Simulation summary

- a-Hf0.36Zr0.26Nb0.2Al0.18O2.01: r2SCAN+rVV10 (remark: a learned potential made the glass) density 6.495 g/cm³, Young's modulus 129 GPa, mean coordination of the cations 6.08, mean bond length 2.054 Å, formation energy -3.43 eV/atom
- a-Hf0.69Ti0.31O2: r2SCAN+rVV10 (remark: a learned potential made the glass) density 7.787 g/cm³, Young's modulus 145 GPa, mean coordination of the cations 6.17, mean bond length 2.060 Å, formation energy -3.60 eV/atom
- Fe67Si14Ta19 amorphous alloy: DFT (r2SCAN) (remark: a learned potential made the glass) density 9.703 g/cm³, mean coordination 12.6, mean bond length 2.648 Å, formation energy -0.0257 eV/atom
- amorphous Sn38In30Zn25W7 oxide: r2SCAN+rVV10 (remark: a learned potential made the glass) density 6.557 g/cm³, Young's modulus 106 GPa, mean coordination of the cations 5.49, mean bond length 2.074 Å, formation energy -1.78 eV/atom